[binary-encounter-Bethe (BEB) theory on Hartree-Fock orbitals with an ωB97M-V threshold] gaseous NiClBr, name: bromochloronickel (remark: not checked against measurements; Hartree-Fock's electronic state may differ from DFT's): maximum total electron ionization cross section σ_max = 9.78 Å², electron energy at the peak of the ionisation cross section = 69 eV
[binary-encounter-Bethe (BEB) theory on Hartree-Fock orbitals with an ωB97M-V threshold] gaseous GeCl2(OEt), name: dichloro(ethoxo)germanium (remark: not checked against measurements): maximum total electron ionization cross section σ_max = 15.3 Å², electron energy at the peak of the ionisation cross section = 76 eV
[binary-encounter-Bethe (BEB) theory on Hartree-Fock orbitals with an ωB97M-V threshold] gaseous SiClI2, name: chlorodiiodosilyl radical (remark: not checked against measurements): maximum total electron ionization cross section σ_max = 16.1 Å², electron energy at the peak of the ionisation cross section = 58 eV
[binary-encounter-Bethe (BEB) theory on Hartree-Fock orbitals with an ωB97M-V threshold] gaseous SbH2(tBu), name: (tert-butyl)dihydridoantimony (remark: not checked against measurements): maximum total electron ionization cross section σ_max = 16.0 Å², electron energy at the peak of the ionisation cross section = 67 eV
[binary-encounter-Bethe (BEB) theory on Hartree-Fock orbitals with an ωB97M-V threshold] gaseous BF2Br, name: bromodifluoroborane (remark: not checked against measurements): maximum total electron ionization cross section σ_max = 6.66 Å², electron energy at the peak of the ionisation cross section = 87 eV
[binary-encounter-Bethe (BEB) theory on Hartree-Fock orbitals with an ωB97M-V threshold] gaseous SnH2Cl2, name: dichlorodihydridotin: maximum total electron ionization cross section σ_max = 10.5 Å²
[binary-encounter-Bethe (BEB) theory on Hartree-Fock orbitals with an ωB97M-V threshold] gaseous Si(CH2SiMe3)Cl3, name: trichloro(trimethylsilylmethyl)silane (remark: not checked against measurements): maximum total electron ionization cross section σ_max = 25.4 Å², electron energy at the peak of the ionisation cross section = 72 eV
[binary-encounter-Bethe (BEB) theory on Hartree-Fock orbitals with an ωB97M-V threshold] gaseous InMe2(PH3), name: dimethyl(phosphine)indium (remark: not checked against measurements): maximum total electron ionization cross section σ_max = 15.6 Å², electron energy at the peak of the ionisation cross section = 66 eV
[binary-encounter-Bethe (BEB) theory on Hartree-Fock orbitals with an ωB97M-V threshold] gaseous ReO3F, name: fluorotrioxorhenium (remark: not checked against measurements; Hartree-Fock's electronic state may differ from DFT's): maximum total electron ionization cross section σ_max = 7.89 Å², electron energy at the peak of the ionisation cross section = 109 eV
[binary-encounter-Bethe (BEB) theory on Hartree-Fock orbitals with an ωB97M-V threshold] gaseous AlH3(thf), name: trihydrido(tetrahydrofuran)aluminium (remark: not checked against measurements): maximum total electron ionization cross section σ_max = 15.1 Å², electron energy at the peak of the ionisation cross section = 72 eV
[binary-encounter-Bethe (BEB) theory on Hartree-Fock orbitals with an ωB97M-V threshold] gaseous WOCl4, name: tetrachlorooxotungsten (remark: not checked against measurements; Hartree-Fock's electronic state may differ from DFT's): maximum total electron ionization cross section σ_max = 16.1 Å², electron energy at the peak of the ionisation cross section = 78 eV
[binary-encounter-Bethe (BEB) theory on Hartree-Fock orbitals with an ωB97M-V threshold] gaseous SiMe(OMe)3, name: trimethoxy(methyl)silane (remark: not checked against measurements): maximum total electron ionization cross section σ_max = 17.8 Å², electron energy at the peak of the ionisation cross section = 84 eV
[binary-encounter-Bethe (BEB) theory on Hartree-Fock orbitals with an ωB97M-V threshold] gaseous PO(OMe)2, name: dimethoxooxophosphorus (remark: not checked against measurements): maximum total electron ionization cross section σ_max = 11.9 Å², electron energy at the peak of the ionisation cross section = 89 eV
[binary-encounter-Bethe (BEB) theory on Hartree-Fock orbitals with an ωB97M-V threshold] gaseous InH2(AsH3), name: (arsine)dihydridoindium (remark: not checked against measurements): maximum total electron ionization cross section σ_max = 10.4 Å², electron energy at the peak of the ionisation cross section = 61 eV
[binary-encounter-Bethe (BEB) theory on Hartree-Fock orbitals with an ωB97M-V threshold] gaseous TeCl(OiPr), name: chloro(isopropoxo)tellurium (remark: not checked against measurements): maximum total electron ionization cross section σ_max = 16.8 Å², electron energy at the peak of the ionisation cross section = 72 eV
[binary-encounter-Bethe (BEB) theory on Hartree-Fock orbitals with an ωB97M-V threshold] gaseous Ge(iPr)Cl3, name: trichloro(isopropyl)germane (remark: not checked against measurements): maximum total electron ionization cross section σ_max = 19.3 Å², electron energy at the peak of the ionisation cross section = 72 eV
[binary-encounter-Bethe (BEB) theory on Hartree-Fock orbitals with an ωB97M-V threshold] gaseous TiCl4(AsH3), name: (arsine)tetrachlorotitanium (remark: not checked against measurements; Hartree-Fock's electronic state may differ from DFT's): maximum total electron ionization cross section σ_max = 19.5 Å², electron energy at the peak of the ionisation cross section = 70 eV
[binary-encounter-Bethe (BEB) theory on Hartree-Fock orbitals with an ωB97M-V threshold] gaseous YBr2, name: yttrium dibromide (remark: not checked against measurements; Hartree-Fock's electronic state may differ from DFT's): maximum total electron ionization cross section σ_max = 12.9 Å², electron energy at the peak of the ionisation cross section = 57 eV
[binary-encounter-Bethe (BEB) theory on Hartree-Fock orbitals with an ωB97M-V threshold] gaseous MgH(OH), name: hydrido(hydroxo)magnesium (remark: not checked against measurements): maximum total electron ionization cross section σ_max = 5.01 Å², electron energy at the peak of the ionisation cross section = 66 eV
[binary-encounter-Bethe (BEB) theory on Hartree-Fock orbitals with an ωB97M-V threshold] gaseous Si(allyl)F3, name: (allyl)trifluorosilane (remark: not checked against measurements): maximum total electron ionization cross section σ_max = 11.4 Å², electron energy at the peak of the ionisation cross section = 94 eV
[binary-encounter-Bethe (BEB) theory on Hartree-Fock orbitals with an ωB97M-V threshold] gaseous Ir(CO)(NH3), name: ammine(carbonyl)iridium (remark: not checked against measurements; Hartree-Fock's electronic state may differ from DFT's): maximum total electron ionization cross section σ_max = 12.7 Å², electron energy at the peak of the ionisation cross section = 76 eV
[binary-encounter-Bethe (BEB) theory on Hartree-Fock orbitals with an ωB97M-V threshold] gaseous RuMeF3, name: trifluoro(methyl)ruthenium (remark: not checked against measurements; Hartree-Fock's electronic state may differ from DFT's; a ground state's spin is unsure): maximum total electron ionization cross section σ_max = 9.37 Å², electron energy at the peak of the ionisation cross section = 108 eV
[binary-encounter-Bethe (BEB) theory on Hartree-Fock orbitals with an ωB97M-V threshold] gaseous GeMe3(dmae), name: (2-dimethylaminoethoxy)trimethylgermane (remark: not checked against measurements): maximum total electron ionization cross section σ_max = 26.0 Å², electron energy at the peak of the ionisation cross section = 76 eV
[binary-encounter-Bethe (BEB) theory on Hartree-Fock orbitals with an ωB97M-V threshold] gaseous Mg(SiH3)Cl, name: chloro(silyl)magnesium (remark: not checked against measurements): maximum total electron ionization cross section σ_max = 10.6 Å², electron energy at the peak of the ionisation cross section = 58 eV
[binary-encounter-Bethe (BEB) theory on Hartree-Fock orbitals with an ωB97M-V threshold] gaseous MoHCl, name: chlorohydridomolybdenum (remark: not checked against measurements; Hartree-Fock's electronic state may differ from DFT's): maximum total electron ionization cross section σ_max = 9.05 Å², electron energy at the peak of the ionisation cross section = 67 eV
[binary-encounter-Bethe (BEB) theory on Hartree-Fock orbitals with an ωB97M-V threshold] gaseous As(tBu), name: (tert-butyl)arsenic (remark: not checked against measurements): maximum total electron ionization cross section σ_max = 14.9 Å², electron energy at the peak of the ionisation cross section = 68 eV
[binary-encounter-Bethe (BEB) theory on Hartree-Fock orbitals with an ωB97M-V threshold] gaseous Sn(OH)(acac), name: (acetylacetonato)(hydroxo)tin (remark: not checked against measurements): maximum total electron ionization cross section σ_max = 18.5 Å², electron energy at the peak of the ionisation cross section = 80 eV
[binary-encounter-Bethe (BEB) theory on Hartree-Fock orbitals with an ωB97M-V threshold] gaseous SnCl(NMe2)2, name: chlorobis(dimethylamido)tin (remark: not checked against measurements; its ionization threshold is unsure): maximum total electron ionization cross section σ_max = 22.1 Å², electron energy at the peak of the ionisation cross section = 72 eV
[binary-encounter-Bethe (BEB) theory on Hartree-Fock orbitals with an ωB97M-V threshold] gaseous VS2, name: vanadium disulfide (remark: not checked against measurements; its ionization threshold is unsure; Hartree-Fock's electronic state may differ from DFT's): maximum total electron ionization cross section σ_max = 10.7 Å², electron energy at the peak of the ionisation cross section = 64 eV
[binary-encounter-Bethe (BEB) theory on Hartree-Fock orbitals with an ωB97M-V threshold] gaseous CClBr, name: bromochloromethylene (remark: not checked against measurements): maximum total electron ionization cross section σ_max = 8.67 Å², electron energy at the peak of the ionisation cross section = 68 eV
[binary-encounter-Bethe (BEB) theory on Hartree-Fock orbitals with an ωB97M-V threshold] gaseous WCl5(NCMe), name: (acetonitrile)pentachlorotungsten (remark: not checked against measurements; its ionization threshold is unsure; Hartree-Fock's electronic state may differ from DFT's): maximum total electron ionization cross section σ_max = 25.3 Å², electron energy at the peak of the ionisation cross section = 73 eV
[binary-encounter-Bethe (BEB) theory on Hartree-Fock orbitals with an ωB97M-V threshold] gaseous TiO(OH)2, name: dihydroxooxotitanium (remark: not checked against measurements; its ionization threshold is unsure; Hartree-Fock's electronic state may differ from DFT's): maximum total electron ionization cross section σ_max = 8.21 Å², electron energy at the peak of the ionisation cross section = 95 eV